Calculations on a (21$\bar{3}$1)-oriented surface of hexagonal tantalum disilicide with r2SCAN yield a surface energy per unit area of 2.28 J/m2.

Calculations on a (100)-oriented surface of Al$_4$ZrHo (space group F$\bar{4}$3m) with r2SCAN yield an electron work function of 3.47 eV.

Calculations on a (010)-oriented surface of Zr$_3$SiO (space group Cmcm) (slab: large) with RPBE yield a hydrogen adsorption energy calculated with the RPBE functional of -0.797 eV.

With r2SCAN, we obtain for a (110)-oriented surface of UZnBa$_2$O$_6$ (space group Fm$\bar{3}$m) an adsorption energy of NH$_3$ at a cation site of -0.73 eV.

With r2SCAN+rVV10, we obtain for MoBi$_{24}$Sb$_7$Te$_{48}$ (space group Cm) (remark: the magnetic order is undecided) a largest atom-resolved magnetic moment of 2.15 Bohr magnetons, a volume magnetization μ$_{0M}$ of 0.01 T and an energy of the lowest non-ferromagnetic order relative to the ferromagnetic state of 0.0 meV per magnetic atom.

With the study of doping limits (r2SCAN+rVV10, against HSE06's band edges), we obtain for WSrN$_3$ (space group P1) a depth of the n-type pinning level below the bottom of the conduction band of -0.53 eV and an E$_F$ − E$_V$ at the p-type doping limit of 1.40 eV.

Calculations on a (011)-oriented surface of WUC$_2$ (space group Pnma) with r2SCAN yield an electron work function of 2.47 eV.

Calculations on a (131)-oriented surface of SnCd$_7$Mg$_8$Te$_4$Se$_{12}$ (space group P1) with r2SCAN yield a surface energy per unit area of 0.38 J/m2.

Calculations on Cu$_3$Pt$_2$Lu (space group P6/mmm) with r2SCAN+rVV10 yield an average volume per atom of 15.4 Å³ per atom.

Calculations on Sc$_8$As$_4$S$_3$ (space group C2/m) with r2SCAN (remark: 100% if the elements aren't told apart) yield a dominant facet family's share of the equilibrium crystal shape (ECS) area of 34 %.

Calculations on In$_{31}$MnTe$_{16}$S$_{32}$ (space group Cm) with r2SCAN+rVV10 (remark: the magnetic order is undecided) yield a net magnetic moment μ of 0.05 Bohr magnetons per atom.

Calculations on Al$_4$NiZnO$_8$ (space group F$\bar{4}$3m) with r2SCAN yield an average volume per atom of 9.4 Å³ per atom.

With r2SCAN, we obtain for RhNi$_3$Y$_2$ (space group R$\bar{3}$m) a rigidity modulus of 47 GPa and a Young's modulus of 125 GPa.

Calculations on a neutral O vacancy in β-MgMoO4 (space group C2/m) with r2SCAN yield a change in net magnetic moment per vacancy of 0.00 Bohr magnetons.

With r2SCAN, we obtain for La2InTe (space group P4/mmm) a rigidity modulus of 24 GPa and a Young's modulus of 62 GPa.

Calculations on the Mg interstitial in AlIn$_3$O$_6$ (space group R$\bar{3}$) with a hydrogen-like model (on r2SCAN's band mass) (remark: a hydrogen-like estimate) yield a donor ionisation energy (E$_C$ − E$_D$) of 0.03 eV and a trap depth of the deepest defect level, relative to the nearest band edge of 0.12 eV.